First-principles data

[LDA] Mo3GeSi5 in Fmm2, neutral missing Si atom (v_{Si}) (next to 3 Ge, 5 Mo and 2 Si), simulation box of 27 atoms: D(E) averaged from about 0.4 eV below to about 0.4 eV above E_F = 0.398 states/eV per atom
[PBE] CoPt2NiSi2 in R3m, (11-20) surface, 3.9 Å film: D(E) averaged from about 0.2 eV below to about 0.2 eV above E_F = 0.816 states/eV per atom
[PET-OMat-S (machine-learned potential)] ordered Hf0.5Zr0.5C in R-3m, neutral missing Hf atom (v_{Hf}), 32-atom supercell, referenced to the pure elements: formation enthalpy = 9.4 eV
[PBE] TaMo in Cmmm, (100) surface, 6.5 Å film: mean NN distance = 2.652 Å, z_max − z_min of the slab's atomic positions = 4.712 Å, minimum interatomic distance = 2.635 Å
[HSE06@PBE] BiSI in Pnma, (010) surface, 6.2 Å film: ionization potential = 6.2 eV [measured: BiSI (Pnma): ionisation energy = 6.1 eV (approximate; BiOI contamination observed on sample surface)]
[r2SCAN] W2VTiO10 in Pmm2 (remark: doubtful): D(E) averaged from about 0.4 eV below to about 0.4 eV above E_F = 0.155 states/eV per atom, electron spin polarization in an energy window around E_F = 64.99 %
[LDA] scandium chloride in R-3, nanosheet, 2L: electron affinity = 4.6 eV
[PBE] NbTaK2O6 in Pm, neutral missing O atom (v_{O}) (site 3 of 5), 30-atom supercell, referenced to the pure elements (remark: doubtful: it includes the strain energy of another functional's geometry): formation enthalpy = 5.3 eV
[WC] Mo2Nb2TiN5 in P3m1 (remark: doubtful: it includes the strain energy of another functional's geometry): ΔE_f = -1.3 eV atom⁻¹
[r2SCAN] TiO in P-62m, (10-10) surface, 15.6 Å film: work function Φ = 3.9 eV [measured: TiO (phase not stated): work function = 4.7 eV (photoemission spectroscopy)]
[r2SCAN] MnLi2Na4Cl8 in I4/mmm, neutral Li antisite on the Na site (Li_{Na}), simulation box of 30 atoms: computed width of the largest electronic gap close to E_F = 3.739 eV, computed energy gap between occupied and unoccupied states = 3.739 eV
[PBE] Lu2TaNbO8 in P2, neutral Ta-on-Lu antisite (site 1 of 2), 24-atom cell: average outward relaxation of the first-neighbor shell around the defect = -0.071 Å, maximum atomic displacement in the host lattice = 0.364 Å
[PBE] orthorhombic dimolybdenum carbide: cell volume per atom = 12 Å³ per atom
[HSE06@PBE] ordered Mg0.5Zn0.5O in P3m1: computed bandgap = 3.5 eV [measured: Mg0.5Zn0.5O (alloy): band gap = 4.5 eV (film, metastable solid solution)]
[r2SCAN] Co2NiSi6 in P-3m1, (10-10) surface, 13.2 Å film: work function Φ = 5.0 eV
[PBE] PbSc2, film, in (10-10) orientation,, roughly 9 angstroms thick: lattice parameter a = 5.124 Å, cell parameter along the b axis = 6.248 Å, mean NN distance = 3.006 Å, z_max − z_min of the atomic positions = 7.451 Å